When CaTlAlN2 in Cm is calculated with DFT (PBEsol), the calculated E_gap is 1.4 eV. When IrPdNi2Si4 in Pm is calculated with DFT (PBEsol), the near-Fermi-level density of states (DOS, window half-width ≈ 0.2 eV) is 0.243 states/eV per atom.